Computed values

According to PET-OMat-S (machine-learned potential), LaCoNiP2 [I-4m2] (-1% biaxial strain in the (001) plane) has a volume of 16.0 Å³ per atom. At the N12 level, MgGaAlSeS2Te [P1] shows an average electron effective mass of 0.28 m_e. According to PET-OMat-S (machine-learned potential), W2Mo4C5Si [P3m1] (remark: without LO-TO splitting) has a top zone-centre optical mode of 714 cm^-1. According to DFT-PBEsol, Bi2Sn3Sb6 [R3m] has a volume of 29.8 Å³ per atom. At the BEEF-vdW level, KMgRhCl6 [P312] shows a K0 of 21 GPa. According to DFT (r2SCAN), In2AlN3 [P3m1] (-0.5% uniaxial strain along [0001]) has a volume of 13.8 Å³ per atom. At the hybrid DFT (HSE06) level, Sr2NiAl [R3m] shows a calculated energy band gap of 0.00 eV. According to hybrid DFT (HSE06), GeTe2 [P-3m1] has a volume of 27.0 Å³ per atom. According to rev-vdW-DF2, ZnAg3 [Pm-3m] has an average DOS within approximately ±0.2 eV of the Fermi level of 0.271 states/eV per atom and an average band velocity magnitude at EF of 12.53 10⁵ m/s. At the hybrid DFT (HSE06) level, InBPSb [P2_1/m] shows an average DOS within approximately ±0.2 eV of the Fermi level of 0.243 states/eV per atom. According to DFT (r2SCAN), Ta2VN3 [P-62c] has a room-temperature resistivity of 18.3 μΩ cm. At the DFT-PBEsol level, PtGeS [P2_13] shows a formation energy per atom of -0.66 eV per atom. At the DFT-PBEsol level, KLuPo2 [P6_3/mmc] shows a harmonic average of the effective mass of holes over crystal directions of 0.253 m_e, an isotropic shear modulus μ (Hill approximation) of 16.28 GPa, a VRH-averaged elastic modulus E of 40.75 GPa, a single-crystal elastic constant C11 of 50.29 GPa and a single-crystal elastic constant C12 of 17.93 GPa. At the HISS level, ordered AlP0.25As0.75 [P3m1] (on the lattice of Ga4PAs3) shows a calculated energy band gap of 2.66 eV. According to rVV10, BeHF [I2_12_12_1] (-3% biaxial strain in the (100) plane) has a strain energy of 5.072 meV per atom and a ⟨σ∥⟩ (tension positive) of -2.244 GPa. At the DFT (r2SCAN) level, NbPd2 [Immm] (-3% biaxial strain in the (100) plane, other dimensions held) shows a calculated energy band gap of 0.00 eV. According to SCAN+rVV10, ZrTaRu2 [P4/mmm] has an average DOS within approximately ±0.2 eV of the Fermi level of 0.765 states/eV per atom. At the hybrid DFT (HSE06) level, TiAu4 [I4/mmm] (remark: doubtful: it relaxed to a cell whose proportions differ from the given one's by over 8%) shows a formation energy per atom of -0.07 eV per atom. According to DD-r²SCANH, Ca3CdO4 [Pmmm] has a calculated energy band gap of 4.84 eV. According to DFT (r2SCAN), RbNaNb2O6 [Pm] (remark: without LO-TO splitting) has a top zone-centre optical mode of 826 cm^-1. At the DFT-PBEsol level, ordered AlAs0.2Sb0.8 [R3m] (+3% uniaxial strain along [1-100]) shows a volume of 28.3 Å³ per atom. According to hybrid DFT (HSE06), WTaC2 [Pmm2] has an average DOS within approximately ±0.2 eV of the Fermi level of 0.500 states/eV per atom and an average band velocity magnitude at EF of 4.295 10⁵ m/s. According to vdW-DF3-opt1, H2InF5 [P1] has a calculated energy band gap of 4.56 eV. According to WC, NbAu2 [I4/mmm] has a lowest optical-branch frequency at the BZ center (negative for an imaginary mode) of 90.60 cm^-1. According to hybrid DFT (HSE06), Sr2Mg3O5 [Immm] (+1.6% uniaxial strain along [001], other dimensions held) has a calculated direct gap Eg,dir of 3.307 eV, a strain energy of 2.352 meV per atom and a tension-positive uniaxial stress of 3.570 GPa. At the hybrid DFT (HSE06) level, AgInSn [Amm2] shows a calculated energy band gap of 0.00 eV. At the DFT-PBEsol level, MoSiB4 [P6/mmm] shows a single-crystal elastic constant C33 of 367.5 GPa, a single-crystal elastic constant C44 of 52.74 GPa, a Drude plasma energy ħω_p averaged over directions of 6.580 eV, a ħω_p,ab of 7.106 eV, a c-axis unscreened plasma energy of 5.377 eV and a directionally averaged resistivity–mean free path product of 6.908 10⁻¹⁶ Ω m². At the WC level, CaLaIr2 [Fm-3m] shows a volume of 20.8 Å³ per atom. At the rev-vdW-DF2 level, Li2PbGeTe4 [I-42m] shows a formation energy per atom of -0.52 eV per atom. At the PET-OMat-S (machine-learned potential) level, TiGaN2 [R3m] shows a formation energy per atom of -0.92 eV per atom. According to DFT (r2SCAN), CaAuAg [Imm2] has a lowest optical-branch frequency at the BZ center (negative for an imaginary mode) of 48.07 cm^-1. According to AM05, ordered Ta0.25Nb0.75Mo [Pmmm] (remark: doubtful: it includes the strain energy of another functional's geometry) has a formation energy per atom of -0.12 eV per atom.